[HSE12s] intermetallic Ti₅In(100) surface (Cmmm), 8.2 Å slab: calculated band-gap energy = 0.00 eV
[r2SCAN+SOC] HfTa2Nb3C6 (P3m1), neutral Ta vacancy (site 2 of 2), 48-atom cell: DOS within ~0.4 eV of EF = 0.291 states/eV per atom